Simulation summary

| compound | case | theory | internuclear distance of the Cu–F bond [Å] |
|---|---|---|---|
| aqueous [CuF4]²⁻ | square planar, doublet | B3LYP-D4/C-PCM with no outer waters | 1.919 |
| aqueous [CuF2]⁻ | linear, singlet | B3LYP-D4/C-PCM with no outer waters | 1.837 |